amorphous InGaZnO4, Ga atom (neighbours O at 1.89, 1.91, 1.96, 1.98 and 2.13 Å; nearest metal Ga at 3.14 Å), quenched, defect-free, sample ID 5 / r2SCAN (remark: not checked against measurements; a learned potential made the glass) / initial-state Ga 1s binding-energy shift (relative to its element's mean in the defect-free film) 0.43 eV
bare Cu(111), reaction SiMe2(nBu)(NMe2) → C8H20NSi* + H* (by C-H scission; SiMe2(nBu)(NMe2) = butyl(dimethylamino)dimethylsilane), 1.48 nm² cell / r²SCAN+rVV10 (remark: not checked against measurements) / reaction energy (from the separated reactants to the adsorbed products, with the surface annealed) -1.04 eV
the reaction Al(CH3CH(CH3)O)(CH3)* → Al(CH3)* + CH3CH(CH3)O* on Al-terminated Al3Ti(110) / rev-vdW-DF2 (remark: the saddle has no imaginary mode on a rigid slab) / Al-O distance in the transition state (breaking bond) 3.19 Å / net Bader charge on the adsorbate in the transition state -1.22 e / zero-point correction to the forward barrier -0.02 eV
the product complex of the gas-phase ligand exchange Ir(acac)(CO)2 + AlH(CH3)2 → IrH(CO)2 + Al(acac)(CH3)2, singlet; acac: acetylacetonate / ωB97M-V//ωB97X-D3(BJ) (remark: not checked against measurements) / enthalpy at 298 K relative to the separated reactants -198.7 kJ/mol
sinoite (disilicon dinitride oxide), silver-for-silicon substitution / G₀W₀@r²SCAN + r²SCAN relaxation energies (remark: less sure for a partly filled d or f shell; the host's gap may be too narrow; not converged with the cell's size; not checked against measurements) / transition level above valence band (-1/-2) 3.27 eV
free-standing (011) slab of polar orthorhombic (Pca21) ZrO2 with 8 cation layers, polar axis: c, cell: 1x2 (76 Å²), positive face: F⁻ added, negative face: F replaces O, 3 of each per cell / r²SCAN+rVV10 (remark: not checked against measurements; includes the effect of the field from its faces' net charge; it may have no barrier to the lower form; only metastable) / excess energy per surface area (mean of both faces, relative to the crystal and free HF and H2O at 0 K) 0.856 J/m² / energy relative to the bulk monoclinic (P21/c) phase and free HF and H2O at 0 K 287.4 meV per cation / energy above the lowest structure found for this film 2 meV per cation
α-cristobalite SiO2(101) with 4.9 single silanols per nm², reaction O-Hf(NEtMe)3* → O-HfH(NEtMe)2* + MeN=CHMe (β-hydride elimination; following O-H* + Hf(NEtMe)4 → O-Hf(NEtMe)3* + HNEtMe; the grafted Hf is bonded to one O and one OH of the surface), 1.63 nm² cell / r²SCAN+rVV10 (remark: not checked against measurements) / reaction energy (to the separated products) 2.30 eV / reaction energy (to the separated products, at the best site found) 2.14 eV / reaction energy (to the adsorbed products, before desorption) 1.25 eV / desorption energy of the gaseous product 1.05 eV
MgO (magnesium oxide) (Fm-3m), selenium-for-oxygen substitution / DD-RSH-CAM (remark: the carriers may be the host's own; a charge may not be stable; the host's gap may be too wide) / transition level above valence band (+4/+1) 2.03 eV / transition level below conduction band (+4/+1) 6.50 eV
gas-phase ion-pair formation e⁻ + SeHPh → SeH⁻ + Ph⁺ + e⁻ / r²SCAN-D4//ωB97X-D3(BJ) (remark: not checked against measurements) / thermochemical threshold energy at 0 K 9.14 eV
bare anatase TiO2(001), etch step CH3F(g) → CH3 (on 1 O) + F (on 1 Ti) (CH3F breaking its C-F bond), 1.28 nm² cell / r²SCAN+rVV10 (remark: the saddle covers only a later part of the step) / zero-point correction to the activation barrier (from the adsorbed state) -0.07 eV / zero-point correction to the transition-state energy (relative to the separated reactants) 0.00 eV
wurtzite aluminum nitride (P63mc), antimony-for-aluminum substitution, q = +2, defect density 1×10²⁰ cm⁻³, without phonon-carrier scattering, orientational average / PBEsol (partly with r²SCAN force constants) + T-matrix and Boltzmann transport (remark: the same calculation in r2SCAN missed its lab check on dopants that give free carriers; the defect's scattering is probably a little low) / lattice thermal conductivity at 200 K 155 W/(m K) / lattice thermal conductivity at 400 K 94.3 W/(m K) / lattice thermal conductivity at 600 K 68.9 W/(m K)
SiHF3/TaSi2(10-12) (Si-terminated) / rev-vdW-DF2 (remark: some starts fell apart, so it may be short-lived) / zero-point energy change on adsorption 0.02 eV / net Bader charge on the adsorbate -0.05 e / work function change on adsorption (one adsorbate per 1.53 nm²) 0.07 eV / highest harmonic wavenumber of the adsorbate 2295 cm-1